DFT results

formula & space group & system & functional & result & measured \\
\hline
TiSi2C3 & P3m1 & - & TPSS & density of states within about 0.2 eV of the Fermi level 0.337 states/eV per atom & - \\
SnNi$_{2}$Hf$_{2}$ & P4/mbm & - & GGA-PBE & density of states within about 0.2 eV of the Fermi level 0.438 states/eV per atom & - \\
ordered Si$_{2.5}$Ge$_{0.5}$C$_{2}$ & Cm & uniaxial [100] strain of +1% & PBE+D3 & density of states within about 0.2 eV of the Fermi level 0.108 states/eV per atom & - \\
SnZnHg$_{3}$Pt$_{3}$ & Pmm2 & - & GGA-PBEsol & density of states within about 0.2 eV of the Fermi level 0.318 states/eV per atom & - \\
Ni & Fm$\bar{3}$m & - & LDA & density of states within about 0.2 eV of the Fermi level 1.595 states/eV per atom; mean Fermi velocity 2.941 10⁵ m/s; spin polarisation near the Fermi level -78.49 %; shear modulus (Hill average) 113.3 GPa; Young's modulus (Hill average) 295.9 GPa; elastic constant C11 346.5 GPa & shear modulus = 78 GPa (fcc), Young's modulus = 207 GPa (fcc, average), C11 = 247 GPa (fcc, 300 K) \\
NiMnPI & P3m1 & - & GGA-PBE & density of states within about 0.2 eV of the Fermi level 0.517 states/eV per atom; mean Fermi velocity 3.007 10⁵ m/s; spin polarisation near the Fermi level 60.01 %; largest spin moment on one atom 3.335 μB & - \\
ReWSe$_{4}$ & P$\bar{6}$m2 & - & PBE+D3(BJ) & density of states within about 0.2 eV of the Fermi level 0.546 states/eV per atom; spin polarisation near the Fermi level 11.43 % & - \\
AlCo & P6$_{3}$/mmc & in the CoCu lattice & LAK & density of states within about 0.2 eV of the Fermi level 0.983 states/eV per atom; mean Fermi velocity 3.093 10⁵ m/s; spin polarisation near the Fermi level -68.28 %; largest spin moment on one atom 1.526 μB & - \\
Al$_{2}$Ni & P$\bar{3}$m1 & - & optB88-vdW & density of states within about 0.2 eV of the Fermi level 0.410 states/eV per atom & - \\
C16 FeZr$_{2}$ & - & under +2.25% shear between [001] and [110] & GGA-PBEsol & density of states within about 0.2 eV of the Fermi level 1.005 states/eV per atom; energy relative to the unstrained cell 0.734 meV/atom; shear stress 0.582 GPa & - \\
ordered Hf$_{0.25}$Ti$_{0.75}$Si & Pm & +2.4% axial strain along [001] at fixed cross-section & GGA-PBE & density of states within about 0.2 eV of the Fermi level 0.303 states/eV per atom & - \\
TiSi & Cmmm & -3.6% axial strain along [001] at fixed cross-section & WC & density of states within about 0.2 eV of the Fermi level 0.564 states/eV per atom; mean Fermi velocity 4.638 10⁵ m/s & - \\